DFT results

| formula | space group | case | theory | remark | result |
|---|---|---|---|---|---|
| Ru(hcp)(0001) / a-TiO, about 7 Å, melt-quenched / Ru(hcp)(0001) | - | lowest total energy among 3 small samples, stack order bottom → top, close-packed rows aligned parallel | RPBE | the same calculation in r2SCAN missed its lab check; a learned potential made the glass | rigid work of separation (at the weakest rigid cut) 3.27 J/m²; relaxed work of separation (at the weakest rigid cut) 1.43 J/m²; rigid work of separation (between the lower Ru and the TiO) 4.80 J/m²; rigid work of separation (between the TiO and the upper Ru) 4.94 J/m² |
| CsCl-type RuAl(110) / about 10 Å of melt-quenched TaN / CsCl-type RuAl(110) junction | - | average of 3 small cells, bottom to top, close-packed directions parallel | r2SCAN | this method missed its lab check; a learned potential made the glass; it has moments that may be an artifact | rigid work of separation (at the weakest rigid cut) 4.00 J/m²; relaxed work of separation (at the weakest rigid cut) 3.17 J/m² |
| the C11b MoSi2(110) / about 10 Å of melt-quenched TaN / C11b MoSi2(110) junction | - | the lowest in energy of 3 small samples, listed from the bottom up, close-packed rows parallel | r2SCAN | this method missed its lab check; a learned potential made the glass | rigid work of separation (at the weakest rigid cut) 3.93 J/m²; relaxed work of separation (at the weakest rigid cut) 2.67 J/m²; rigid work of separation (between the lower MoSi2 and the TaN) 4.55 J/m²; rigid work of separation (between the TaN and the upper MoSi2) 3.93 J/m² |
| fcc iridium(111) electrodes sandwiching roughly 20 Å of melt-quenched TaN | - | mean of 3 small samples, listed from the bottom up, close-packed rows parallel, the two leads aligned | r2SCAN | this method missed its lab check; a learned potential made the glass | rigid work of separation (at the weakest rigid cut) 3.85 J/m²; relaxed work of separation (at the weakest rigid cut) 3.56 J/m² |
| CsCl-type RuAl(110) / about 10 Å of melt-quenched Ti3SiN4 / CsCl-type RuAl(110) junction | - | lowest total energy among 3 small samples, stack order bottom → top, close-packed rows aligned parallel | r2SCAN | this method missed its lab check; a learned potential made the glass | rigid work of separation (at the weakest rigid cut) 4.08 J/m²; relaxed work of separation (at the weakest rigid cut) 3.06 J/m²; rigid work of separation (between the lower RuAl and the Ti3SiN4) 4.08 J/m²; rigid work of separation (between the Ti3SiN4 and the upper RuAl) 4.38 J/m² |
| fcc iridium(111) electrodes sandwiching roughly 5 Å of melt-quenched TiN | - | lowest-energy of 3 small samples, listed bottom to top, close-packed rows parallel, both leads aligned | r2SCAN | this method missed its lab check; a learned potential made the glass; the film has reacted with the leads | rigid work of separation (at the weakest rigid cut) 4.21 J/m²; relaxed work of separation (at the weakest rigid cut) 3.93 J/m²; rigid work of separation (between the lower Ir and the TiN) 4.54 J/m²; rigid work of separation (between the TiN and the upper Ir) 4.59 J/m² |
| CSi | P63mc | cleavage fracture on (01-12) planes, 4H structure, cleaved so that each side keeps part of one atomic plane, leaving C outermost on both | PBEsol on rescaled r2SCAN geometries | not checked against measurements; may depend on the slab's thickness; this cut was chosen for its relaxed work, and a flat one may break fewer bonds | rigid work of separation (both faces together, unrelaxed) 9.32 J/m² |
| the Si-terminated fluorite CoSi2(111) / about 5 Å of melt-quenched TaN / Si-terminated fluorite CoSi2(111) junction | - | mean of 3 small samples, listed from the bottom up, close-packed rows parallel, the two leads aligned | r2SCAN | this method missed its lab check; a learned potential made the glass; the film has reacted with the leads | rigid work of separation (at the weakest rigid cut) 3.47 J/m²; relaxed work of separation (at the weakest rigid cut) 2.80 J/m² |
| CaF2 | Fm-3m | cleavage fracture on (311) planes, cubic fluorite, fluorine-terminated on both sides of a puckered cut with a 0.82 Å interlock | PBEsol on rescaled r2SCAN geometries | not checked against measurements; this cut was chosen for its relaxed work, and a flat one may break fewer bonds | rigid work of separation (both faces together, unrelaxed) 1.912 J/m²; peak traction (in rigid separation, estimated at r2SCAN's peak opening) 13.6 GPa |
| CsCl-type RuAl(110) / about 10 Å of melt-quenched TiN / CsCl-type RuAl(110) junction | - | average of 3 small cells, bottom to top, close-packed directions parallel | r2SCAN | this method missed its lab check; a learned potential made the glass | rigid work of separation (at the weakest rigid cut) 3.62 J/m²; relaxed work of separation (at the weakest rigid cut) 2.44 J/m² |
| C11b MoSi2(110) / about 10 Å of melt-quenched TiN / C11b MoSi2(110) junction | - | average of 3 small cells, bottom to top, close-packed directions parallel | r2SCAN | this method missed its lab check; a learned potential made the glass | rigid work of separation (at the weakest rigid cut) 3.01 J/m²; relaxed work of separation (at the weakest rigid cut) 1.85 J/m² |
| Mo/Ta3SiN2/Mo via interface, bcc (110) on both sides, with ≈10 Å of melt-quenched Ta3SiN2 | - | lowest total energy among 3 small samples, stack order bottom → top, close-packed rows aligned parallel | RPBE | the same calculation in r2SCAN missed its lab check; a learned potential made the glass | rigid work of separation (at the weakest rigid cut) 4.25 J/m²; relaxed work of separation (at the weakest rigid cut) 2.52 J/m²; rigid work of separation (between the lower Mo and the Ta3SiN2) 4.71 J/m²; rigid work of separation (between the Ta3SiN2 and the upper Mo) 4.64 J/m² |
| O2Ti | P42/mnm | cleavage fracture on (110) planes, rutile phase, oxygen termination on both faces, cut through a 0.71 Å interlayer gap | r2SCAN+rVV10 on r2SCAN geometries | not checked against measurements | rigid work of separation (both faces together, unrelaxed) 3.75 J/m²; peak traction (in rigid separation, estimated at r2SCAN's peak opening) 27.6 GPa |
| MnP-type NiSi(010) / about 10 Å of melt-quenched TaN / MnP-type NiSi(010) junction | - | lowest total energy among 3 small samples, stack order bottom → top, close-packed rows aligned parallel | RPBE | the same calculation in r2SCAN missed its lab check; a learned potential made the glass | rigid work of separation (at the weakest rigid cut) 2.87 J/m²; relaxed work of separation (at the weakest rigid cut) 1.86 J/m²; rigid work of separation (between the lower NiSi and the TaN) 3.48 J/m²; rigid work of separation (between the TaN and the upper NiSi) 2.87 J/m² |
| HfO2 | P21/c | cleavage fracture on (010) planes, monoclinic baddeleyite phase, a < b < c, β = 100°, cleaved between atomic layers 0.08 Å apart, both surfaces O-terminated | r2SCAN | not checked against measurements | rigid work of separation (both faces together, unrelaxed) 6.36 J/m²; peak traction (in rigid separation) 47.0 GPa; opening at the peak traction 0.55 Å; rigid work of separation per broken bond 1.32 eV |
| the hcp Ru(0001) / about 10 Å of melt-quenched W2C / hcp Ru(0001) junction | - | mean of 3 small samples, listed from the bottom up, close-packed rows parallel | r2SCAN | this method missed its lab check; a learned potential made the glass; the film has reacted with the leads | rigid work of separation (at the weakest rigid cut) 5.32 J/m²; relaxed work of separation (at the weakest rigid cut) 4.85 J/m² |
| Ru(hcp)(0001) / a-Ta2ON, about 10 Å, melt-quenched / Ru(hcp)(0001) | - | lowest total energy among 3 small samples, stack order bottom → top, close-packed rows aligned parallel | RPBE | the same calculation in r2SCAN missed its lab check; a learned potential made the glass | rigid work of separation (at the weakest rigid cut) 2.61 J/m²; relaxed work of separation (at the weakest rigid cut) 1.38 J/m²; rigid work of separation (between the lower Ru and the Ta2ON) 5.51 J/m²; rigid work of separation (between the Ta2ON and the upper Ru) 5.02 J/m² |
| fcc copper(111) electrodes sandwiching roughly 10 Å of melt-quenched W2N | - | mean of 3 small samples, listed from the bottom up, close-packed rows parallel, the two leads twinned | r2SCAN | this method missed its lab check; a learned potential made the glass | rigid work of separation (at the weakest rigid cut) 2.92 J/m²; relaxed work of separation (at the weakest rigid cut) 2.59 J/m² |
| Mo/MoO2/Mo via interface, bcc (110) on both sides, with ≈4 Å of melt-quenched MoO2 | - | lowest total energy among 3 small samples, stack order bottom → top, close-packed rows aligned parallel | r2SCAN | this method missed its lab check; a learned potential made the glass; the film has reacted with the leads; it has moments that may be an artifact | rigid work of separation (at the weakest rigid cut) 2.62 J/m²; relaxed work of separation (at the weakest rigid cut) 0.59 J/m²; rigid work of separation (between the lower Mo and the MoO2) 4.72 J/m²; rigid work of separation (between the MoO2 and the upper Mo) 8.46 J/m² |
| NbC | Fm-3m | cleavage on the (110) plane, cut between atomic planes 1.58 Å apart, with Nb and C outermost on both sides | PBEsol on rescaled r2SCAN geometries | not checked against measurements; may be of another magnetic state | rigid work of separation (both faces together, unrelaxed) 7.66 J/m²; peak traction (in rigid separation, estimated at r2SCAN's peak opening) 50.6 GPa |
| fcc copper(111) electrodes sandwiching roughly 10 Å of melt-quenched Ta2ON | - | minimum-energy sample among 3 small ones, layers listed bottom up, close-packed directions aligned, leads in twin orientation | r2SCAN | this method missed its lab check; a learned potential made the glass | rigid work of separation (at the weakest rigid cut) 2.91 J/m²; relaxed work of separation (at the weakest rigid cut) 2.71 J/m²; rigid work of separation (between the lower Cu and the Ta2ON) 3.41 J/m²; rigid work of separation (between the Ta2ON and the upper Cu) 4.31 J/m² |
| L12 Al3Sc(111) / about 5 Å of melt-quenched TiN / L12 Al3Sc(111) junction | - | lowest-energy of 3 small samples, listed bottom to top, close-packed rows parallel, both leads aligned | RPBE | the same calculation in r2SCAN missed its lab check; a learned potential made the glass; the film has reacted with the leads | rigid work of separation (at the weakest rigid cut) 2.13 J/m²; relaxed work of separation (at the weakest rigid cut) 2.00 J/m²; rigid work of separation (between the lower Al3Sc and the TiN) 3.28 J/m²; rigid work of separation (between the TiN and the upper Al3Sc) 5.16 J/m² |
| W/TaN/W via interface, bcc (110) on both sides, with ≈5 Å of melt-quenched TaN | - | average of 3 small cells, bottom to top, close-packed directions parallel | r2SCAN | this method missed its lab check; a learned potential made the glass; the film has reacted with the leads; it has moments that may be an artifact | rigid work of separation (at the weakest rigid cut) 4.84 J/m²; relaxed work of separation (at the weakest rigid cut) 3.49 J/m² |
| the fcc Rh(111) / about 10 Å of melt-quenched Ta3SiN2 / fcc Rh(111) junction | - | the lowest in energy of 3 small samples, listed from the bottom up, close-packed rows parallel, the two leads aligned | r2SCAN | this method missed its lab check; a learned potential made the glass | rigid work of separation (at the weakest rigid cut) 3.61 J/m²; rigid work of separation (between the lower Rh and the Ta3SiN2) 4.95 J/m²; rigid work of separation (between the Ta3SiN2 and the upper Rh) 5.64 J/m² |
| the fcc Cu(111) / about 10 Å of melt-quenched TiN / fcc Cu(111) junction | - | mean of 3 small samples, listed from the bottom up, close-packed rows parallel, the two leads aligned | r2SCAN | this method missed its lab check; a learned potential made the glass | rigid work of separation (at the weakest rigid cut) 2.20 J/m²; relaxed work of separation (at the weakest rigid cut) 1.57 J/m² |
| Al3Ti | I4/mmm | cleavage fracture on (110) planes, D022 structure, cut between atomic planes 1.35 Å apart, with Al outermost on one side and Ti and Al on the other | RPBE on rescaled r2SCAN geometries | not checked against measurements; may be of another magnetic state | rigid work of separation (both faces together, unrelaxed) 3.47 J/m²; peak traction (in rigid separation, estimated at r2SCAN's peak opening) 22.2 GPa |
| C54 TiSi2(001) / about 5 Å of melt-quenched TiN / C54 TiSi2(001) junction | - | the lowest in energy of 3 small samples, listed from the bottom up, close-packed rows parallel, with a the shortest axis and c the longest | r2SCAN | this method missed its lab check; a learned potential made the glass; the film has reacted with the leads; it has moments that may be an artifact | rigid work of separation (at the weakest rigid cut) 3.71 J/m²; rigid work of separation (between the lower TiSi2 and the TiN) 3.85 J/m²; rigid work of separation (between the TiN and the upper TiSi2) 4.02 J/m² |
| Ru(hcp)(0001) / a-TiN, about 15 Å, melt-quenched / Ru(hcp)(0001) | - | lowest total energy among 3 small samples, stack order bottom → top, close-packed rows aligned parallel | PBEsol | the same calculation in r2SCAN missed its lab check; a learned potential made the glass | rigid work of separation (at the weakest rigid cut) 3.61 J/m²; relaxed work of separation (at the weakest rigid cut) 2.35 J/m²; rigid work of separation (between the lower Ru and the TiN) 4.86 J/m²; rigid work of separation (between the TiN and the upper Ru) 4.49 J/m² |
| W/Ti2ON/W via interface, bcc (110) on both sides, with ≈10 Å of melt-quenched Ti2ON | - | lowest total energy among 3 small samples, stack order bottom → top, close-packed rows aligned parallel | RPBE | the same calculation in r2SCAN missed its lab check; a learned potential made the glass; the film has reacted with the leads | rigid work of separation (at the weakest rigid cut) 3.03 J/m²; relaxed work of separation (at the weakest rigid cut) 1.06 J/m²; rigid work of separation (between the lower W and the Ti2ON) 4.97 J/m²; rigid work of separation (between the Ti2ON and the upper W) 4.66 J/m² |
| CsCl-type NiAl(110) / about 10 Å of melt-quenched Ta3SiN2 / CsCl-type NiAl(110) junction | - | average of 3 small cells, bottom to top, close-packed directions parallel | r2SCAN | this method missed its lab check; a learned potential made the glass | rigid work of separation (at the weakest rigid cut) 3.48 J/m²; relaxed work of separation (at the weakest rigid cut) 2.71 J/m² |
| Al2O3 | R-3c | cleavage fracture on (10-10) planes, corundum lattice, split between atomic layers spaced by 1.15 Å, exposing oxygen on each side | PBEsol on rescaled r2SCAN geometries | not checked against measurements | rigid work of separation (both faces together, unrelaxed) 7.29 J/m²; peak traction (in rigid separation, estimated at r2SCAN's peak opening) 52.4 GPa |
| fcc iridium(111) electrodes sandwiching roughly 10 Å of melt-quenched W2C | - | lowest-energy of 3 small samples, listed bottom to top, close-packed rows parallel, both leads aligned | r2SCAN | this method missed its lab check; a learned potential made the glass | rigid work of separation (at the weakest rigid cut) 4.14 J/m²; relaxed work of separation (at the weakest rigid cut) 3.97 J/m²; rigid work of separation (between the lower Ir and the W2C) 6.13 J/m²; rigid work of separation (between the W2C and the upper Ir) 6.10 J/m² |